DFT results

crystal	symmetry	theory	remark	result
V₂CuZn	Pmma	r2SCAN	-	second-order elastic constant C44 49.1 GPa; second-order elastic constant C55 97.8 GPa; second-order elastic constant C66 72.4 GPa
HfMoAl₆	P4/mmm	r2SCAN	-	second-order elastic constant C11 222 GPa; second-order elastic constant C12 122 GPa; second-order elastic constant C13 56.6 GPa; second-order elastic constant C33 269 GPa; second-order elastic constant C44 109 GPa; second-order elastic constant C66 146 GPa
KMnCl3	Pnma	r2SCAN+U	-	second-order elastic constant C11 54.4 GPa; second-order elastic constant C12 24.5 GPa; second-order elastic constant C13 25.7 GPa; second-order elastic constant C22 55.3 GPa; second-order elastic constant C23 24.7 GPa; second-order elastic constant C33 46.5 GPa
Mg₂Pd₂Zn₃	C2/m	r2SCAN	-	second-order elastic constant C44 81.8 GPa; second-order elastic constant C55 45.8 GPa; second-order elastic constant C66 56.5 GPa; second-order elastic constant C15 -8.1 GPa; second-order elastic constant C25 -18.4 GPa; second-order elastic constant C35 26.2 GPa
CrP₂O₆	C2/c	r2SCAN+U	elastically unstable	second-order elastic constant C44 47.0 GPa; second-order elastic constant C55 41.7 GPa; second-order elastic constant C66 -38.2 GPa; second-order elastic constant C15 2.8 GPa; second-order elastic constant C25 -7.8 GPa; second-order elastic constant C35 -29.8 GPa
Cu₂TiF₈	C2/m	r2SCAN	-	second-order elastic constant C44 15.7 GPa; second-order elastic constant C55 16.2 GPa; second-order elastic constant C66 24.1 GPa; second-order elastic constant C15 -22.4 GPa; second-order elastic constant C25 -3.0 GPa; second-order elastic constant C35 -4.8 GPa
C₁₂H₁₂N₄O₄Zn	P-1	r2SCAN+rVV10	-	second-order elastic constant C11 17.9 GPa; second-order elastic constant C12 11.9 GPa; second-order elastic constant C13 11.6 GPa; second-order elastic constant C22 26.2 GPa; second-order elastic constant C23 11.9 GPa; second-order elastic constant C33 15.5 GPa
BaCaAuZn	Amm2	r2SCAN	-	second-order elastic constant C11 55.6 GPa; second-order elastic constant C12 24.5 GPa; second-order elastic constant C13 27.3 GPa; second-order elastic constant C22 42.6 GPa; second-order elastic constant C23 24.4 GPa; second-order elastic constant C33 31.0 GPa